BaSn4(PO4)6 (#148) / r2SCAN / bulk modulus 68 GPa
hexagonal delafossite silver iron oxide / r2SCAN+U / electron effective mass 1.10 electron masses
NbFe (#221) / r2SCAN / magnetisation 0.44 T / spin polarisation at Fermi level 49 %
Ta2Nb3Mo4 (#164) / r2SCAN / resistivity times mean free path along worst axis 9.35 ×10⁻¹⁶ Ω m²
Sc2ZrZn2 (P4/mbm) / r2SCAN / magnetisation 0.12 T / spin polarisation at Fermi level 39 %
C4H12Si (#62) / r2SCAN+rVV10 / electron effective mass 0.60 electron masses
iron(III) borate (#194) / r2SCAN+U / gap slope with pressure 19.7 meV/GPa / theoretical gap slope with log volume -3.25 eV / theoretical least direct gap slope with log volume -3.39 eV / log moment slope with log volume 0.09 / hydrostatic bulk modulus 165 GPa; vs expt.: FeBO3 (trigonal, R-3c): bulk modulus 223.5 GPa (298 K, adiabatic, Hill average from measured single-crystal stiffnesses, Brillouin scattering)
Zn5Ga12Al2 (C2/m) / r2SCAN / electrons per atom (filled shells, Al 3p) 2.0 / band centre from the Fermi level (filled shells, Al 3p) -4.01 eV
Ba3Cu2Ga2 (#12) / r2SCAN / density 5.25 g/cm³
CsLiTiCl6 (#149) / r2SCAN / r2SCAN gap without the coupling 2.61 eV
YRhBi2 (#139) / r2SCAN+rVV10 / shear modulus 26.0 GPa / Young's modulus 69.9 GPa / Poisson ratio 0.35 / density 10.3 g/cm³ / hydrostatic bulk modulus 75.0 GPa / universal anisotropy index 0.67
LaMg2MnH8 (#164) / r2SCAN / nearest neighbours (Mn–H) 1.62 Å / nearest neighbours (Mg–H) 2.01 Å / nearest neighbours (La–H) 2.48 Å
Li4GeV2SiO10 (#115) / r2SCAN+U / formation energy -2.52 eV per atom
VCoPd (#12) / r2SCAN / field gradient Vzz (V) 1.40 ×10²¹ V/m² / field gradient's asymmetry (V) 0.04 / quadrupole coupling size (V) 1.76 MHz / highest NQR line (V) 0.377 MHz / field gradient Vzz (Co) -1.02 ×10²¹ V/m² / field gradient's asymmetry (Co) 0.65
Lu15ZrO24 (C2) / r2SCAN / nearest neighbours (Zr–O) 2.09 Å / nearest neighbours (Lu–O) 2.18 Å
half-Heusler ZrRhSb / r2SCAN / elastic constant (C11) 237 GPa / elastic constant (C12) 104 GPa / elastic constant (C44) 71.1 GPa